Simulation summary

We ran r2SCAN on Ir2PdGe (space group P2_1/m, No. 11) and found that its V/N is 15 A^3/atom. We ran r2SCAN on Fe3CrO8 (space group Cmmm) and found that its V/N is 10 A^3/atom. When In3C2 (space group P-1) is calculated with r2SCAN, the V/N is 21 A^3/atom. We ran r2SCAN on LaAuRuO4 (space group P2_1/m, No. 11) and found that its V/N is 15 A^3/atom. We ran r2SCAN on Ti2Mn3Fe (space group P63/mmc) and found that its V/N is 13 A^3/atom. When NiFeAl2S5 (space group Cm, No. 8) is calculated with r²SCAN+rVV10, the V/N is 17 A^3/atom. We ran r2SCAN on WCuSi (space group Cmcm, No. 63) and found that its V/N is 13 A^3/atom. We ran r²SCAN+U on MnSbO4 (space group I4_1md, No. 109) and found that its V/N is 11 A^3/atom.